DFT results

According to r²SCAN+SOC, MoWTe4 [Pmn21] (remark: doubtful: it includes the strain energy of another functional's geometry) has an energy of mixing from MoTe2 and WTe2 in the P21/m structure of -0.527 meV/atom.
At the r²SCAN+SOC level, ordered Mo<sub>0.75</sub>W<sub>0.25</sub>Te<sub>2</sub> [Pm] (remark: doubtful: it includes the strain energy of another functional's geometry) shows an energy of mixing from MoTe2 and WTe2 in the P21/m structure of -0.461 meV/atom.